Simulation summary

1. InBiO4 (Cmmm), N substituting for O (next to 2 Bi and 1 In), 1 in 16: PBEsol M_tot per cell 1 μB, maximum site-projected spin moment 0.805 μB
2. LaTaN₂O (Pmc2₁, orthorhombic): r2SCAN+D3(BJ)-ATM calculated widest DOS gap near the Fermi level EF 1.544 eV, calculated energy gap between occupied and unoccupied states 1.544 eV [measured: LaTaN2O (perovskite): optical gap 2.0 eV (powder, from absorption onset wavelength, diffuse reflectance)]
3. ScPd₅S (P4/mmm, tetragonal), neutral interstitial scandium, cell size N_atoms = 28: rev-vdW-DF2 D(E) averaged from about 0.4 eV below to about 0.4 eV above EF 0.401 states/eV per atom
4. (100) Sn₃O₄ surface (Pbam, orthorhombic), 7.3 Å thick layer: HSE06 calculated lowest direct band-gap energy E_dir 1.728 eV
5. HfV₃Ga₂N₂ (P3m1, trigonal), oxygen atom occupying a nitrogen lattice site (next to 3 Hf and 3 V), sublattice concentration 1/8: r²SCAN D(E) averaged from about 0.4 eV below to about 0.4 eV above EF 0.674 states/eV per atom
6. Y₂Co₁₂P₇ (P6̄, hexagonal), scandium atom occupying an yttrium lattice site (15-fold site), sublattice concentration 1/4: r²SCAN D(E) averaged from about 0.4 eV below to about 0.4 eV above EF 0.435 states/eV per atom, spin polarisation in the vicinity of the Fermi level 11.28 %, maximum site-projected spin moment 1.442 μB
7. HfZr₂Ag (P4/mmm, tetragonal): LDA (remark: doubtful: it includes the strain energy of another functional's geometry) formation enthalpy -0.08 eV atom⁻¹
8. chalcopyrite AgAlS₂: PBEsol formation enthalpy -0.76 eV atom⁻¹
9. Ta2SnO6 (C2/c): HSE06 calculated widest DOS gap near the Fermi level EF 3.128 eV, calculated energy gap between occupied and unoccupied states 3.128 eV
10. V2MoAu (P4/mmm), Hg substituting for Au, 1 in 8: r²SCAN unit-cell edge length a 3.147 angstrom, c lattice constant 6.027 angstrom, ⟨d⟩ from the doped site to its 14 NNs 2.924 angstrom, change in cell volume per atom 0.522 %
11. MoAu₄ (I4/m, tetragonal): PBEsol V/N 16.6 Å³ per atom
12. TiCo2Al3 (P4/mmm), (110) surface, 6.0 Å film: r²SCAN calculated VBM–CBM gap 0.00 eV